{"compound": "bilayer of GaSe-type GaInSe2 (Se-In-Ga-Se from the bottom) on SnSe2 in AbC AccA stacking", "system": "stacking order: bottom → top, anions: uppercase, in-plane lattices: strained to match", "method": "rev-vdW-DF2", "remark": "not checked against measurements", "calculated energy band gap [eV]": 0.62}
{"compound": "wurtzite AlN alloyed with Li and P at 8.33% and 8.33% of the cation sites, respectively", "system": "stress-free, single Al40Li4P4N48 special quasirandom structure, collective polarization reversal through the hexagonal-BN-like intermediate", "method": "HSE06 on r2SCAN+rVV10 geometries", "calculated energy band gap (at the transition state) [eV]": 2.89}
{"compound": "polar orthorhombic (Pca21) Hf0.75Zr0.25O2 with Si on 6.25% of the cation sites", "system": "fully relaxed, one Hf23Zr7Si2O64 SQS, uniform switching through the tetragonal P4_2/nmc structure", "method": "HSE06 on r2SCAN+rVV10 geometries", "remark": "the tetragonal structure is distorted", "calculated energy band gap (at the transition state) [eV]": 5.99}
{"compound": "layered hexagonal (held flat) GaN with Zn on 16.7% of the cation sites and Ge on 16.7% of the cation sites", "system": "stress-free, one quasi-random Ga32Zn8Ge8N48 cell", "method": "LDA", "remark": "the same calculation in HSE06 missed its lab check", "calculated energy band gap (counting any defect levels) [eV]": 0.84}
{"compound": "Er/Ta co-substituted rutile TiO2 (1 Er and 1 Ta per 16 f.u., each replacing one Ti)", "system": "lowest-energy configuration found, relaxed to zero stress, space group Cm", "method": "HSE06 on r2SCAN+rVV10 geometries", "remark": "not checked against measurements; the rutile cell can't hold a distortion that may lower it; 4f levels left out", "calculated energy band gap [eV]": 3.37}
{"compound": "polar orthorhombic (Pca21) HfO2 with Ce on 12.5% of the cation sites", "system": "biaxially strained (+2%) (001) film, single Hf28Ce4O64 SQS, coherent polarization reversal through the tetragonal structure", "method": "HSE06 on r2SCAN+rVV10 geometries", "remark": "the tetragonal structure is distorted", "calculated energy band gap (at the transition state) [eV]": 3.88}
{"compound": "In2S2Se monolayer, α-In2Se3 structure, sulfur-indium-selenium-indium-sulfur from the bottom", "system": "relaxed from a polar start, tetrahedral metal below and octahedral metal above", "method": "PBEsol", "remark": "not checked against measurements; another form is lower than the polar one", "calculated energy band gap [eV]": 0.75}
{"compound": "single layer of SnS-type SnGeSeTe with Ge and Te in the upper sublayer and Sn and Se in the lower sublayer", "system": "optimized after seeding polar displacements", "method": "r2SCAN+rVV10", "remark": "not checked against measurements", "calculated energy band gap [eV]": 0.99}
{"compound": "Mg-doped antipolar orthorhombic Pbca HfO2 with 6.25% Mg on the cation sites and 3.12% charge-compensating O vacancies on the O sites", "system": "epitaxially strained to the (111) plane of the polar phase at +2% biaxial strain, in its own lowest-energy orientation, single Hf30Mg2O62 SQS", "method": "HSE06 on r2SCAN+rVV10 geometries", "remark": "not checked against measurements", "calculated energy band gap (counting any defect levels) [eV]": 5.53}
{"compound": "polar orthorhombic (Pca21) Hf0.5Zr0.5O2 with Er on 6.25% of the cation sites and compensating vacancies on 1.56% of the O sites", "system": "(111) film at 0% biaxial strain, one quasi-random Hf15Zr15Er2O63 cell, uniform polarization reversal through the tetragonal structure", "method": "HSE06 on r2SCAN+rVV10 geometries", "remark": "4f levels left out", "calculated energy band gap (at the transition state) [eV]": 5.32}
{"compound": "two-layer SnSSe on SnSe2 heterostructure in the AbC BaC stacking, with S-Sn-Se sequence from the bottom in the top layer", "system": "stacking order: bottom → top, anions: uppercase, in-plane lattices: strained to match", "method": "HSE06 on r2SCAN+rVV10 geometries", "remark": "not checked against measurements", "calculated energy band gap [eV]": 1.21}
{"compound": "antipolar o-phase of ZrO2 with space group P 2_1/b 2_1/c 2_1/a (Pbca)", "system": "pinned to the (011) surface mesh of the polar phase at +2% biaxial strain, own lowest-energy film orientation", "method": "r2SCAN", "remark": "not checked against measurements", "calculated energy band gap [eV]": 4.25}
{"compound": "tetragonal (P42/nmc) HfO2 with Sr on 6.25% of the cation sites and Mo on 6.25% of the cation sites", "system": "stress-free, one quasi-random Hf28Sr2Mo2O64 cell", "method": "HSE06", "remark": "not checked against measurements; the tetragonal cell is distorted, and is tetragonal only on average", "calculated energy band gap (counting any defect levels) [eV]": 3.72}
{"compound": "polar o-HfO2 with 12.5% of the cations replaced by Y and 3.12% of the O sites left vacant as compensation", "system": "film orientation (001), +2% biaxial strain, single quasi-random Hf28Y4O62 supercell, lowest unconstrained path located for switching 32 formula units", "method": "HSE06 on r2SCAN+rVV10 geometries", "calculated energy band gap (at the transition state) [eV]": 5.31}
{"compound": "tetragonal polymorph of ZrO2 (P42/nmc) with 6.25% of its cation sites taken by Sc and 3.12% by W", "system": "zero stress, one Zr29Sc2WO64 special quasirandom structure (SQS)", "method": "HSE06", "remark": "not checked against measurements", "calculated energy band gap (counting any defect levels) [eV]": 4.68}
{"compound": "a bilayer of boron phosphide on MoSSe (Se-Mo-S from the bottom) in AbA Ba stacking", "system": "sites lettered from the bottom, anions in capitals, strained to a common lattice", "method": "optB86b-vdW", "remark": "not checked against measurements", "calculated energy band gap [eV]": 0.95}
{"compound": "sphalerite-type AlN with Zn and Mo occupying 25% and 8.33% of the cation sublattice, respectively", "system": "zero stress, one Al32Zn12Mo4N48 special quasirandom structure (SQS)", "method": "PBEsol", "remark": "the same calculation in HSE06 missed its lab check", "calculated energy band gap (counting any defect levels) [eV]": 0.52}
{"compound": "polar orthorhombic (Pca21) Hf0.5Zr0.5O2 with Ce on 12.5% of the cation sites", "system": "epitaxially strained to the (111) plane of the polar phase at 0% biaxial strain, in its own lowest-energy orientation, single Hf14Zr14Ce4O64 SQS", "method": "HSE06 on r2SCAN+rVV10 geometries", "remark": "not checked against measurements", "calculated energy band gap (counting any defect levels) [eV]": 3.86}
{"compound": "In2SeTe bilayer of GaSe-type layers in AbbA BaaB stacking, the lower layer Te-In-In-Se and the upper Se-In-In-Te from the bottom", "system": "bottom-up stacking notation, uppercase anions", "method": "optB86b-vdW", "remark": "not checked against measurements", "calculated energy band gap [eV]": 0.87}
{"compound": "monoclinic (P21/c) HfO2 with In on 6.25% of the cation sites and compensating vacancies on 1.56% of the O sites", "system": "clamped to the polar phase's (111) plane at 0% biaxial strain, in its own lowest orientation, one quasi-random Hf30In2O63 cell", "method": "HSE06 on r2SCAN+rVV10 geometries", "remark": "not checked against measurements; the monoclinic phase is strongly distorted", "calculated energy band gap (counting any defect levels) [eV]": 5.11}
{"compound": "polar orthorhombic (Pca21) Hf0.25Zr0.75O2 with Sc on 6.25% of the cation sites and compensating vacancies on 1.56% of the O sites", "system": "stress-free, one quasi-random Zr23Hf7Sc2O63 cell", "method": "r2SCAN+rVV10", "remark": "not checked against measurements", "calculated energy band gap (counting any defect levels) [eV]": 3.87}
{"compound": "a bilayer of H-WSeTe (Te-W-Se from the bottom) on H-WSeTe (Se-W-Te from the bottom) in AbA BaB stacking", "system": "sites lettered from the bottom, anions in capitals", "method": "rev-vdW-DF2", "remark": "not checked against measurements", "calculated energy band gap [eV]": 1.13}
{"compound": "perovskite-structured BaTiO3", "system": "P4mm structure, constrained to the LaNiO3 lattice in the (001) film plane", "method": "DD-PBE0 on r2SCAN+rVV10 geometries", "remark": "not checked against measurements", "calculated energy band gap [eV]": 3.57}
{"compound": "perovskite KTaO3 with 1 Na for K in 8 formula units", "system": "stress-free, space group Pm-3m", "method": "HSE06 on r2SCAN+rVV10 geometries", "remark": "not checked against measurements", "calculated energy band gap [eV]": 3.61}
{"compound": "polar orthorhombic (Pca21) Hf0.5Zr0.5O2 with La on 12.5% of the cation sites and W on 6.25% of the cation sites", "system": "stress-free, one quasi-random Hf13Zr13La4W2O64 cell", "method": "HSE06 on r2SCAN+rVV10 geometries", "remark": "not checked against measurements", "calculated energy band gap (counting any defect levels) [eV]": 3.90}
{"compound": "a bilayer of PtSSe (Se-Pt-S from the bottom) on ZrS2 in AbC AcB stacking", "system": "sites lettered from the bottom, anions in capitals, strained to a common lattice", "method": "LDA", "remark": "not checked against measurements", "calculated energy band gap [eV]": 0.32}
{"compound": "a (001) superlattice of perovskite BaTiO3 and BaSnO3", "system": "3 and 1 cation planes in turn, stress-free, space group Amm2", "method": "HSE06 on r2SCAN+rVV10 geometries", "remark": "not checked against measurements", "calculated energy band gap [eV]": 3.83}
{"compound": "antipolar orthorhombic (Pbca) Hf0.75Zr0.25O2 with uncompensated vacancies on 6.25% of the O sites", "system": "stress-free, one quasi-random Hf24Zr8O60 cell", "method": "LDA", "remark": "not checked against measurements", "calculated energy band gap (counting any defect levels) [eV]": 0.87}